Calculated properties

1. clean Au(111), ordered monolayer of the thiol C7H8S (R-SH → RS* + ½ H2, R = benzyl), 4.58 molecules per nm², 2 per cell: rev-vdW-DF2 (remark: this kind of calculation missed its lab check; without the metal adatoms that real thiolates bind; without the herringbone reconstruction) z_max(molecules) − z_max(uncoated surface), excluding H atoms 7.2 Å
2. clean anatase TiO₂(101) surface, ordered monolayer of the phosphonic acid C11H25O4P (R-PO(OH)2 → RPO3H* + H*, R = 11-hydroxyundecyl, H* on a surface anion), 5.17 molecules per nm², 2 per cell: rev-vdW-DF2 (remark: this kind of calculation missed its lab check; protons moved, so the layer isn't quite the equation's product) z_max(molecules) − z_max(uncoated surface), excluding H atoms 16.6 Å
3. clean W(110), ordered monolayer of the thiol C7H8S (R-SH → RS* + ½ H2, R = benzyl), 4.72 molecules per nm², 2 per cell: rev-vdW-DF2 (remark: this kind of calculation missed its lab check) z_max(molecules) − z_max(uncoated surface), excluding H atoms 7.0 Å
4. clean Cu(111), ordered monolayer of the carboxylic acid C12H24O2 (R-COOH → RCOO* + ½ H2, R = undecyl), 3.64 molecules per nm², 1 per cell: rev-vdW-DF2 (remark: this kind of calculation missed its lab check) z_max(molecules) − z_max(uncoated surface), excluding H atoms 12.5 Å
5. bare α-Al2O3(0001), ordered monolayer of the phosphonic acid C6H6F9O3P (R-PO(OH)2 → RPO3H* + H*, R = 1H,1H,2H,2H-perfluorohexyl, H* on a surface anion), 2.04 molecules per nm², 2 per cell: rev-vdW-DF2 (remark: this kind of calculation missed its lab check; protons moved, so the layer isn't quite the equation's product; includes a rearrangement of the surface) z_max(molecules) − z_max(uncoated surface), excluding H atoms 7.7 Å
6. α-cristobalite SiO2(101) with 4.9 single silanols per nm², ordered monolayer of the silanetriol C11H26O3Si (O-H* + R-Si(OH)3 → O-Si(OH)2R* + H2O, R = undecyl), 2.45 molecules per nm², 1 per cell: rev-vdW-DF2 (remark: this kind of calculation missed its lab check; the silanes aren't cross-linked) z_max(molecules) − z_max(uncoated surface), excluding H atoms 7.5 Å
7. H-passivated Si(111) surface with one H per top-layer Si, ordered monolayer of the alkyne C10H18 (Si-H* + R-C≡CH → Si-CH=CHR*, R = octyl), 5.21 molecules per nm², 2 per cell: rev-vdW-DF2 (remark: this kind of calculation missed its lab check) z_max(molecules) − z_max(uncoated surface), excluding H atoms 10.6 Å
8. clean Cu₂O(111) surface, ordered monolayer of the thiol C12H26S (R-SH → RS* + H*, R = dodecyl, H* on a surface anion), 3.23 molecules per nm², 1 per cell: rev-vdW-DF2 (remark: this kind of calculation missed its lab check; a non-stoichiometric surface may be more stable; includes a rearrangement of the surface) z_max(molecules) − z_max(uncoated surface), excluding H atoms 11.0 Å
9. clean Co(0001), ordered monolayer of the thiol C12H23F3S (R-SH → RS* + ½ H2, R = 12,12,12-trifluorododecyl), 3.17 molecules per nm², 1 per cell: rev-vdW-DF2 (remark: this kind of calculation missed its lab check) z_max(molecules) − z_max(uncoated surface), excluding H atoms 11.4 Å
10. clean Mo(110), ordered monolayer of the phosphonic acid C4H11O3P (R-PO(OH)2 → RPO3H* + ½ H2, R = butyl), 4.09 molecules per nm², 2 per cell: rev-vdW-DF2 (remark: this kind of calculation missed its lab check) z_max(molecules) − z_max(uncoated surface), excluding H atoms 7.1 Å
11. bare monoclinic HfO2(-111), ordered monolayer of the alcohol C8H18O (R-OH → RO* + H*, R = octyl, H* on a surface anion), 4.58 molecules per nm², 2 per cell: rev-vdW-DF2 (remark: this kind of calculation missed its lab check; protons moved, so the layer isn't quite the equation's product) z_max(molecules) − z_max(uncoated surface), excluding H atoms 8.8 Å
12. clean TiN(100) surface, ordered monolayer of the amine C12H27N (R-NH2 → RNH2*, R = dodecyl), 4.48 molecules per nm², 2 per cell: rev-vdW-DF2 (remark: this kind of calculation missed its lab check) z_max(molecules) − z_max(uncoated surface), excluding H atoms 14.4 Å
13. clean Ru(0001), ordered monolayer of the phosphonic acid C12H27O3P (R-PO(OH)2 → RPO3* + H2, R = dodecyl), 3.97 molecules per nm², 1 per cell: rev-vdW-DF2 (remark: this kind of calculation missed its lab check) z_max(molecules) − z_max(uncoated surface), excluding H atoms 13.9 Å
14. pristine m-WO₃(001), ordered monolayer of the thiol C2H6S (R-SH → RS* + H*, R = ethyl, H* on a surface anion), 3.69 molecules per nm², 2 per cell: rev-vdW-DF2 (remark: this kind of calculation missed its lab check; protons moved, so the layer isn't quite the equation's product) z_max(molecules) − z_max(uncoated surface), excluding H atoms 2.4 Å
15. clean Pt(111), ordered monolayer of the thiol C11H24S (R-SH → RS* + ½ H2, R = undecyl), 4.28 molecules per nm², 2 per cell: rev-vdW-DF2 (remark: this kind of calculation missed its lab check) z_max(molecules) − z_max(uncoated surface), excluding H atoms 12.8 Å
16. bare Ag(111), ordered monolayer of the carboxylic acid C13H26O2 (R-COOH → RCOO* + ½ H2, R = dodecyl), 4.63 molecules per nm², 1 per cell: rev-vdW-DF2 (remark: this kind of calculation missed its lab check) z_max(molecules) − z_max(uncoated surface), excluding H atoms 15.0 Å